First-principles data

NiSi [P63/mmc] by DFT (PBE) -> density of states within about 0.2 eV of the Fermi level 0.452 states/eV per atom, mean Fermi velocity 6.833 10⁵ m/s, energy relative to the Pmmn structure 55.55 meV/atom
Co7Pd3 [P3m1], +0.5% uniaxial strain along [1-100] by DFT (PBE) -> density of states within about 0.2 eV of the Fermi level 0.943 states/eV per atom, spin polarisation near the Fermi level -67.66 %, largest spin moment on one atom 1.901 μB, energy relative to the unstrained cell 0.193 meV/atom, uniaxial stress, positive in tension 1.091 GPa
PdPt₅Ge₃ [Amm2, No. 38], under an applied pressure of 4 GPa by DFT (PBEsol) -> density of states within about 0.2 eV of the Fermi level 0.224 states/eV per atom
La2MnFeO6 [Fm-3m] by PBE+U -> density of states within about 0.2 eV of the Fermi level 0.327 states/eV per atom, spin polarisation near the Fermi level -16.29 %, largest spin moment on one atom 4.024 μB
Al3N2P [P3m1] by LAK -> density of states within about 0.2 eV of the Fermi level 0.020 states/eV per atom
SnBi₂P₂I₂ [R3m, No. 160], under an applied pressure of 1.5 GPa by PBE+D3(BJ) -> density of states within about 0.2 eV of the Fermi level 0.546 states/eV per atom
cubic zirconium monophosphide, under an applied pressure of 5 GPa by DFT (PBEsol) -> density of states within about 0.2 eV of the Fermi level 0.432 states/eV per atom, mean Fermi velocity 8.186 10⁵ m/s
Co₃Pd [C2/m, No. 12] by optB88-vdW -> density of states within about 0.2 eV of the Fermi level 1.002 states/eV per atom, spin polarisation near the Fermi level -73.53 %, largest spin moment on one atom 1.700 μB
MnCo₃PbGa₃ [R3, No. 146] by DFT (PBEsol) (remark: doubtful) -> density of states within about 0.2 eV of the Fermi level 0.402 states/eV per atom, spin polarisation near the Fermi level -17.50 %
CsBaInP₂ [P4̄m2, No. 115] by DFT (LDA) (remark: doubtful) -> density of states within about 0.2 eV of the Fermi level 0.121 states/eV per atom
ZrTaNbN₃ [Imm2, No. 44] by rev-vdW-DF2 -> density of states within about 0.2 eV of the Fermi level 0.376 states/eV per atom
Si₄Ge₃C [P4̄3m, No. 215], +3% strain applied along the [111] axis by GFN1-xTB (tight binding) -> density of states within about 0.2 eV of the Fermi level 0.131 states/eV per atom, energy relative to the unstrained cell 7.775 meV/atom, uniaxial stress, positive in tension 4.271 GPa
C15 HfNi₂ by DFT (r2SCAN) -> density of states within about 0.2 eV of the Fermi level 0.560 states/eV per atom
MoReS4 [P-6m2], at 4 GPa by PBE+D3(BJ) -> density of states within about 0.2 eV of the Fermi level 0.481 states/eV per atom
PdNiSi₂ [Pmn2₁, No. 31], +3% strain applied along the [001] axis by DFT (LDA) -> density of states within about 0.2 eV of the Fermi level 0.276 states/eV per atom, energy relative to the unstrained cell 5.564 meV/atom, uniaxial stress, positive in tension 4.262 GPa
WMo4 [R-3m] by DFT (LDA) -> density of states within about 0.2 eV of the Fermi level 0.844 states/eV per atom
WGe2 [I4/mmm], +0.75% uniaxial strain along [001] by DFT (PBEsol) -> density of states within about 0.2 eV of the Fermi level 0.297 states/eV per atom, mean Fermi velocity 4.731 10⁵ m/s, energy relative to the unstrained cell 0.865 meV/atom, uniaxial stress, positive in tension 2.461 GPa
LiNbSe₃ [R3̄c, No. 167], under an applied pressure of 1 GPa by vdW-DF-cx -> density of states within about 0.2 eV of the Fermi level 0.160 states/eV per atom
Sr₂MnVO₆ [P4/mmm, No. 123] by DFT (LDA) -> density of states within about 0.2 eV of the Fermi level 0.223 states/eV per atom, spin polarisation near the Fermi level -27.31 %, largest spin moment on one atom 2.586 μB
IrSn₂ [Fm3̄m, No. 225], under an applied pressure of 2 GPa by PW91 -> density of states within about 0.2 eV of the Fermi level 0.455 states/eV per atom, mean Fermi velocity 7.347 10⁵ m/s
HfZrCrN₃ [Imm2, No. 44], under an applied pressure of 4 GPa by DFT (PBE) (remark: doubtful) -> density of states within about 0.2 eV of the Fermi level 0.419 states/eV per atom
Ti₂TaPd₃Si₃ [Amm2, No. 38] by DFT (PBEsol) -> density of states within about 0.2 eV of the Fermi level 0.478 states/eV per atom
PtSi [P213] by DFT (PBE) -> density of states within about 0.2 eV of the Fermi level 0.220 states/eV per atom
MoSiC₂ [P3m1, No. 156] by TPSS -> density of states within about 0.2 eV of the Fermi level 0.416 states/eV per atom
AgIn [Imma] by DFT (LDA) -> density of states within about 0.2 eV of the Fermi level 0.325 states/eV per atom, mean Fermi velocity 10.56 10⁵ m/s
LaAg3Si2 [P6/mmm] by DFT (LDA) -> density of states within about 0.2 eV of the Fermi level 0.448 states/eV per atom
LiNb₂O₅ [Cmmm, No. 65], +0.75% strain applied along the [010] axis by DFT (r2SCAN) -> density of states within about 0.2 eV of the Fermi level 0.209 states/eV per atom, energy relative to the unstrained cell 0.608 meV/atom, uniaxial stress, positive in tension 1.970 GPa
SnRuAs₂ [R3m, No. 160] by DFT (PBEsol) -> density of states within about 0.2 eV of the Fermi level 0.601 states/eV per atom, mean Fermi velocity 4.742 10⁵ m/s
LaRe₂SiC [Cmcm, No. 63] by DFT (PBE) -> density of states within about 0.2 eV of the Fermi level 0.476 states/eV per atom
NbWCN [P3m1] by DFT (LDA) -> density of states within about 0.2 eV of the Fermi level 0.249 states/eV per atom, mean Fermi velocity 3.906 10⁵ m/s
ordered Ge₀.₇₅Sn₀.₂₅ [P4̄m2, No. 115] by DFT (PBEsol) -> density of states within about 0.2 eV of the Fermi level 0.060 states/eV per atom, shear modulus (Hill average) 36.78 GPa, Young's modulus (Hill average) 91.29 GPa, elastic constant C11 112.4 GPa, elastic constant C12 22.50 GPa, elastic constant C13 41.13 GPa
BePbSTe [R3m, No. 160], +2.4% strain applied along the [112̄0] axis by rev-vdW-DF2 (remark: doubtful) -> density of states within about 0.2 eV of the Fermi level 0.270 states/eV per atom